First-principles data

## a-SiO2 with a surface OH coverage of 4.1 per nm², reaction O-[C4H12NSi]* + Mo(NMe2)4 → O-Mo(NMe2)3* + [C4H12NSi]NMe2 (Mo(NMe2)4 = tetrakis(dimethylamido)molybdenum) at a full inhibitor layer of bis(dimethylamino)dimethylsilane (bound by SiMe2(NMe2)2 + H* → SiC4H12N* + C2H7N; 2.1 per nm²), less one molecule per cell,, supercell area 1.45 nm², p_gas = 10 Pa
transition-state theory on r2SCAN+rVV10 results
remark: not checked against measurements; an unconfirmed saddle; one patch of a glass that a learned potential made; the reference layer relaxed to a lower form; the slab has a lower form; with estimated vibrations
log10 of the net rate per site in s⁻¹, ignoring competing reactions (150 °C): -20.5
log10 of the net rate per site in s⁻¹, ignoring competing reactions (250 °C): -17.3
log10 of the net rate per site in s⁻¹, ignoring competing reactions (350 °C): -15.1

## clean CoSi2(111) surface with Si-Co-Si trilayer termination, reaction HfCl4 → HfCl3* + Cl* at a full inhibitor layer of butanethiol (bound by BuSH → C4H9S* + H*; 3.6 per nm²), less one molecule per cell,, supercell area 1.10 nm², p_gas = 10 Pa
transition-state theory on optB88-vdW//r2SCAN+rVV10 results
remark: not checked against measurements; from a constrained structure, not a true saddle; the product can fall back, so it assumes a further step that takes 1 s; the top may be a constrained point on the way into the layer; with estimated vibrations
log10 of the net rate per site in s⁻¹, ignoring competing reactions (150 °C): -4.5
log10 of the net rate per site in s⁻¹, ignoring competing reactions (250 °C): -6.1
log10 of the net rate per site in s⁻¹, ignoring competing reactions (350 °C): -7.2

## TiN(100) (clean surface), reaction RuO4 → RuO3* + O* at a full inhibitor layer of butyltrihydroxysilane (bound by Si(nBu)(OH)3 → SiC4H11O3* + ½ H2; 5.6 per nm²), supercell area 1.78 nm², p_gas = 10 Pa
transition-state theory on r2SCAN+rVV10 results
remark: not checked against measurements; from a constrained structure, not a true saddle; the final products' energy is unknown; with estimated vibrations
log10 of the net rate per site in s⁻¹, ignoring competing reactions (150 °C): -29.1
log10 of the net rate per site in s⁻¹, ignoring competing reactions (250 °C): -23.7
log10 of the net rate per site in s⁻¹, ignoring competing reactions (350 °C): -19.9

## non-crystalline Si3N4 with 4.3 surface NH2 and 4.3 surface NH per square nanometer, reaction [C2H4S2]H* + Hf(NMe2)4 → [C2H4S2]Hf(NMe2)3* + HNMe2 (Hf(NMe2)4 = tetrakis(dimethylamido)hafnium) at a full inhibitor layer of 1,2-ethanedithiol (bound by ethanedithiol + NH2* → C2H5S2* + NH3; 3.4 per nm²), less one molecule per cell,, supercell area 1.16 nm², p_gas = 10 Pa
transition-state theory on optB88-vdW//r2SCAN+rVV10 results
remark: not checked against measurements; its edge-sharing tetrahedra may be unusually reactive; one patch of a glass that a learned potential made; the reference layer relaxed to a lower form; the slab has a lower form; with estimated vibrations
log10 of the net rate per site in s⁻¹, ignoring competing reactions (150 °C): 4.1
log10 of the net rate per site in s⁻¹, ignoring competing reactions (250 °C): 4.0
log10 of the net rate per site in s⁻¹, ignoring competing reactions (350 °C): 3.4